[r2SCAN + transition-state theory] H_i defect in amorphous In-Si oxide, cation ratio In:Si = 14:1 (remark: a learned potential made the glass; the activation energy is too high, to judge by measurements on In-Ga-Zn oxides): standard deviation across samples of the Arrhenius activation energy of defect diffusion, charge state +1, 100 to 400 °C = 0.15 eV
[DFT-HSE06] HfSiO4 (I41/amd, #141), Va_O-S_O complex, in the most stable geometry along its diffusion pathway (remark: not checked against measurements): relaxation volume ΔV_rel of the 0 charge state = 7.0 Å³
[DFT-HSE06] alpha-Al2O3 (R-3c, #167), F_O-C_O complex, charge 0, spin 1/2, about C1 symmetry, nucleus: Al with 4 O at 1.79 to 1.98 Å and 1 C at 1.93 Å, 1.93 Å from the atom with the most spin (remark: the isotropic part lacks core polarization): ²⁷Al isotropic hyperfine coupling constant = 35.8 MHz, axial part b of the aluminum-27 hyperfine interaction (A∥ = A_iso + 2b) = 4.86 MHz
[PBE0-D3(BJ)//ωB97X-D3(BJ)] oxygen-transfer redox reaction RhH(PF3)3(g) + N2O(g) → RhH(O)(PF3)3(g) + N2(g) (remark: the same calculation in ωB97M-V missed its lab check on activation energies; a far lower saddle may exist): enthalpy of the activated complex at 298 K relative to the separated-reactant asymptote (triplet route, elementary step 1 of 2) = 192.0 kJ mol⁻¹
[r2SCAN with HSE06 band edges] B4C (Cm, #8), point defect Ag_i, μi = μi(pure element) for every species (remark: a lower state may be missing; not checked against measurements): formation energy with the Fermi level at midgap = 7.67 eV, equilibrium charge state for a mid-gap Fermi level = 1 e
[ωB97M-V/SMD//B3LYP-D4] aqueous-phase reaction of NH2O⁻ with the hydrogen-terminated Si10 cage that cleaves the SiF-Si bond at a corner representing the (111) surface, microsolvated by 3 extra waters, 1 mol/L etchant, associative route (remark: this method missed its lab check): gas-phase electronic component of the free-energy barrier at 25 °C = 76.4 kJ mol⁻¹, continuum solvation contribution to the Gibbs energy of activation at 25 °C = -23.2 kJ mol⁻¹, zero-point vibrational energy (ZPVE) contribution to the Gibbs energy of activation at 25 °C = -6.1 kJ mol⁻¹, thermal enthalpy contribution to the Gibbs free energy of activation at 25 °C = 0.7 kJ mol⁻¹, activation entropy term −TΔS‡ at 25 °C = -2.6 kJ mol⁻¹
[LAK on r2SCAN geometries] amorphous In-Ga-Zn oxide (In:Ga:Zn = 1:3:6), Zn atom (bonded to 5 O at 1.97 to 2.40 Å), defect-free, quenched sample 5 (remark: such values missed their lab check; a learned potential made the glass): zinc-67 quadrupolar coupling C_Q = 12.7 MHz
[ωB97M-V//ωB97X-D3(BJ)] gas-phase dissociative electron attachment e⁻ + Si(OMe)3(dmp) → Si(OMe)2(dmp) + OCH3⁻, dmp: 3-dimethylaminopropyl (remark: not checked against measurements): thermochemical threshold at 0 K = 3.69 eV
[r2SCAN+rVV10] α-cristobalite SiO2(101) with 4.9 single silanols per nm², O atom (in C3H8O3V; bonded to H and V; donating an H bond to O) of the adsorbed product of the step O-VO(OiPr)2* + H2O → O-VO(OH)(OiPr)* + iPrOH (earlier: VO(OiPr)3 binds at O-H and loses OiPr as iPrOH), coverage 0.61 per nm² (remark: the product may have lower forms): internuclear distance of the oxygen-hydrogen bond = 0.98 Å, internuclear distance of the oxygen-vanadium bond = 1.77 Å, H···O hydrogen-bond length (as donor) = 1.90 Å, height relative to the topmost heavy atom of the surface before adsorption = 1.8 Å
[PBEsol ΔSCF on r2SCAN+rVV10 geometries] distorted, bare (100) slab of cubic TaN, surface N atom (bonded to 4 Ta, and to Si of the adsorbate; 0.2 Å above the adsorbate-free surface's top heavy atom) beside intact adsorbed trisilylamine, at a coverage of 0.65/nm² (remark: its lab check passed, but had no case like this; the thin slab distorts; the surface is metastable, as it has a lower form; the slab is probably too thin, so it may be 0.4 eV off; at best metastable, as a reacted form is lower; a bond of the surface opens): N 1s core-level binding energy relative to EF (calibrated against one experimental peak) = 398.12 eV, N 1s chemical shift referenced to the substrate's own N 1s line = -0.51 eV
[PBEsol ΔSCF on r2SCAN+rVV10 geometries] pristine (001) facet of m-HfO2, surface O atom (bonded to 2 Hf, and to Al of the adsorbate; 0.1 Å above the adsorbate-free surface's top heavy atom; O-Hf 2.03 to 2.19 Å, O-adsorbate Al 1.83 Å) beside reacted AlEt3 (split into C4H10Al (on Hf and O) and C2H5 (on Hf)), at a coverage of 0.95/nm² (remark: its lab check passed, but had no case like this; the surface is metastable, as it has a lower form; other products may be lower): O 1s binding energy (referenced to the vacuum level of the adsorbate-free surface, calibrated to one measured line) = 536.06 eV, O 1s chemical shift referenced to the substrate's own O 1s line = -0.13 eV
[r2SCAN ΔSCF] non-crystalline Ga-Zn oxide of metal composition Ga:Zn = 1:5, Zn atom (neighbours O at 2.00, 2.08 and 2.19 Å; H at 1.69 Å; nearest metal Zn at 2.71 Å; 1.69 Å from the defect) at an O vacancy with one H 2.8 Å away (charge -1; as H on metal; the missing O was bonded to 1 Ga and 2 Zn; the metals nearest to the vacant site are Zn at 1.5 Å, Ga at 1.6 Å, Zn at 1.9 Å, Zn at 3.2 Å and Zn at 3.5 Å) (remark: not checked against measurements; a learned potential made the glass; metals trap two of the electrons, and in HSE06 such forms are almost never as stable as charge +1; without the cell's charged background, about 0.2 eV higher per unit of positive charge): core-electron binding energy shift ΔCEBE of Zn 2p from the Zn mean in the defect-free film = 0.15 eV